We ran DFT-PBEsol on HfZrO4 (Pmmn) (+0.8% uniaxial strain along [100]) and found that its electron band mass is 0.88 mₑ.